| Crystal | Symmetry | Case | experiment | Functional | Remark | Result |
|---|---|---|---|---|---|---|
| PbBi$_{2}$Te$_{4}$ | - | two-dimensional (2D) nanosheet | - | HSE06 | - | calculated E$_{g}$ 1.48 eV |
| Bi4S3Te3 | Cm | (010) surface, 4.2 Å film | - | LDA | - | ionisation energy 4.75 eV |
| wurtzite MgSe(10$\bar{1}$0) surface | - | 14.6 Å thick film | - | RPBE+D3 | doubtful: it includes the strain energy of another functional's geometry | specific surface energy 0.59 J/m2 |
| GeSi$_{2}$N$_{4}$ | P2$_{1}$/m, #11 | - | - | HSE06 | - | calculated largest spacing between adjacent energy levels near the Fermi level 4.925 eV; calculated E$_{gap}$ (HOMO-LUMO) 4.925 eV |
| 1T-TiSe2 | P-3m1 | sheet, 3 layers | - | LDA | - | energy of cleavage 0.34 J/m2 |
| Ni$_{2}$TlS$_{2}$ | I4/mmm, #139 | neutral thallium vacancy (V$_\text{Tl}$), 25-atom supercell, referenced to the pure elements | - | PET-OMat-S (machine-learned potential) | - | ΔE$_{f}$ 0.22 eV |
| MgCdPI | P3m1 | under -1% of biaxial strain in the (0001) plane (on the ordered crystal's own axes) | - | HSE03 | - | calculated largest spacing between adjacent energy levels near the Fermi level 0.910 eV; calculated E$_{gap}$ (HOMO-LUMO) 0.910 eV |
| Sn4SeS3 | Pm | sheet, 1 layer | - | PBE | doubtful | electron affinity 3.22 eV |
| In$_{2}$GaP$_{3}$(1 0 0) surface | I$\bar{4}$m2, #119 | 8.1 Å thick film | - | r²SCAN+D3(BJ) | doubtful: it includes the strain energy of another functional's geometry | specific surface energy 0.89 J/m2 |
| NaBeAs(11$\bar{2}$0) surface | P6$_{3}$/mmc, #194 | 7.6 Å thick film | - | PBEsol | - | ionisation energy 4.65 eV |
| BaMg2Tl | Fm-3m | (110) surface, 10.8 Å film | - | PBEsol | - | mean distance to the closest neighbouring atom 3.208 Å; slab thickness d between the centres of the outermost atoms 10.65 Å; shortest interatomic distance 3.021 Å |
| BN | F$\bar{4}$3m, #216 | - | band gap = 6.35 eV (cubic (c-BN)) | HSEsol | - | calculated largest spacing between adjacent energy levels near the Fermi level 5.695 eV; calculated E$_{gap}$ (HOMO-LUMO) 5.695 eV |
| TaNbC(11$\bar{2}$0) surface | P3m1, #156 | 7.8 Å thick film | - | PBE | - | near-Fermi-level density of states (DOS, window half-width ≈ 0.2 eV) 0.634 states/eV per atom |
| Nb$_{6}$AsP$_{5}$ | C2, #5 | tungsten atom occupying a niobium lattice site (W$_\text{Nb}$) (site 4 of 4), 1 out of 30 | - | PBEsol | - | calculated E$_{gap}$ (HOMO-LUMO) 0.000 eV |
| Rh$_{2}$S$_{3}$ | - | thin (0001)-oriented layer, t ≈ 8 Å, outermost Rh atoms replaced with Al | - | HSE06@PBE | - | ionisation energy 6.89 eV |
| LiInAsCl(11$\bar{2}$0) surface | R3m, #160 | 6.3 Å thick film | - | PBEsol | - | mean distance to the closest neighbouring atom 2.463 Å; slab thickness d between the centres of the outermost atoms 4.916 Å; shortest interatomic distance 2.383 Å |
| CuPt-ordered In2PAs | R3m | (11-20) surface, 8.5 Å film | - | PBE+D3(BJ) | - | ionisation energy 5.04 eV |
| Ga$_{2}$Al$_{2}$As$_{3}$P | Pm, #6 | - | - | PBEsol | - | a 6.520 Å; b lattice parameter 3.965 Å; lattice parameter c 6.853 Å; ∠(a, c) of the conventional cell 90.03 degrees |
| V$_{2}$NbTa$_{2}$C$_{5}$(0 0 1) surface | Immm, #71 | 23.0 Å thick film | - | r²SCAN | doubtful: it includes the strain energy of another functional's geometry | specific surface energy 3.57 J/m2 |
| CsHClF | Ima2, #46 | sulfur atom occupying a chlorine lattice site (S$_\text{Cl}$), 1 out of 8 | - | LDA | - | net spin magnetic moment per cell 1 μB; maximum atom-resolved spin moment 0.850 μB |
| Hf$_{2}$Sn$_{2}$PtSe$_{10}$ | P3m1, #156 | - | - | rev-vdW-DF2 | - | a 3.787 Å |
| Zn4TeS3 | P-43m | - | - | MACE-MPA-0 (machine-learned potential) | - | ΔE$_{mix}$ vs. F$\bar{4}$3m ZnTe and F$\bar{4}$3m ZnS 63.91 meV per atom |
| TaNbN$_{2}$(11$\bar{2}$0) surface | P$\bar{6}$m2, #187 | 7.4 Å thick film | - | LDA | - | E$_{vac}$ − E$_{F}$ 3.93 eV |
| SiGeN2O | P21 | - | - | PBEsol | - | bulk modulus 95 GPa |